First-principles data

## PbCaP2O8 in C2/c, cell parameters taken from CaGeP2O8
r2SCAN results
onset of strong absorption (10 per μm): 3.630 eV
reflectance at 589 nm: 9.959 %
refractive index at 589 nm: 1.922
extinction coefficient at 589 nm: 0.000
refractive index at 193 nm: 1.744
extinction coefficient at 193 nm: 0.303

## Zn2BaSi2O7 in Cmcm, +3% shear, axes [100] and [001]
r2SCAN results
onset of strong absorption (10 per μm): 5.790 eV
reflectance at 589 nm: 6.940 %
refractive index at 589 nm: 1.715
extinction coefficient at 589 nm: 0.000
refractive index at 193 nm: 1.938
extinction coefficient at 193 nm: 0.250

## Sc6TeO12 in R-3
TM results
onset of strong absorption (10 per μm): 4.849 eV
reflectance at 589 nm: 14.35 %
refractive index at 589 nm: 2.220
extinction coefficient at 589 nm: 0.000
refractive index at 193 nm: 2.621
extinction coefficient at 193 nm: 1.324

## LuYC3N6 in R3
r2SCAN results
onset of strong absorption (10 per μm): 4.100 eV
reflectance at 589 nm: 12.02 %
refractive index at 589 nm: 2.061
extinction coefficient at 589 nm: 0.000
refractive index at 193 nm: 1.790
extinction coefficient at 193 nm: 1.130

## VSc2AsO8 in Amm2
GW (G₀W₀@PBEsol) results
onset of strong absorption (10 per μm): 6.158 eV
reflectance at 589 nm: 9.406 %
refractive index at 589 nm: 1.885
extinction coefficient at 589 nm: 0.000
refractive index at 193 nm: 2.614
extinction coefficient at 193 nm: 0.382

## Zn2BeTe3 in Cmc21
r2SCAN results
onset of strong absorption (10 per μm): 3.242 eV
reflectance at 589 nm: 25.29 %
refractive index at 589 nm: 3.023
extinction coefficient at 589 nm: 0.000
refractive index at 193 nm: 1.540
extinction coefficient at 193 nm: 2.689

## cubic double perovskite strontium aluminum tantalate, +1% axial strain in the [110] direction
r2SCAN results
onset of strong absorption (10 per μm): 4.853 eV
reflectance at 589 nm: 12.64 %
refractive index at 589 nm: 2.103
extinction coefficient at 589 nm: 0.000
refractive index at 193 nm: 1.638
extinction coefficient at 193 nm: 0.816

## Al3InAs3P in Amm2, +4.5% shear, axes [100] and [001]
mTASK results
onset of strong absorption (10 per μm): 3.596 eV
reflectance at 589 nm: 22.01 %
refractive index at 589 nm: 2.767
extinction coefficient at 589 nm: 0.000
refractive index at 193 nm: 2.269
extinction coefficient at 193 nm: 2.743

## Cd2Pb2S3Se in Pmm2
HSE06 results
onset of strong absorption (10 per μm): 2.811 eV
reflectance at 589 nm: 22.02 %
refractive index at 589 nm: 2.768
extinction coefficient at 589 nm: 0.035
refractive index at 193 nm: 1.781
extinction coefficient at 193 nm: 1.932

## BeCaO2 in I-42d, +1.5% biaxial strain in the (001) plane, other dimensions held
r2SCAN results
onset of strong absorption (10 per μm): 6.105 eV
reflectance at 589 nm: 9.209 %
refractive index at 589 nm: 1.871
extinction coefficient at 589 nm: 0.000
refractive index at 193 nm: 2.575
extinction coefficient at 193 nm: 0.427

## Sb2S2Se in Immm
PBE0 results
remark: doubtful
onset of strong absorption (10 per μm): 1.301 eV
reflectance at 589 nm: 47.55 %
refractive index at 589 nm: 4.968
extinction coefficient at 589 nm: 1.507
refractive index at 193 nm: 0.784
extinction coefficient at 193 nm: 1.966

## TlCs2Cl5 in I4mm
r²SCAN+D3(BJ) results
onset of strong absorption (10 per μm): 3.411 eV
reflectance at 589 nm: 7.879 %
refractive index at 589 nm: 1.780
extinction coefficient at 589 nm: 0.000
refractive index at 193 nm: 1.744
extinction coefficient at 193 nm: 0.035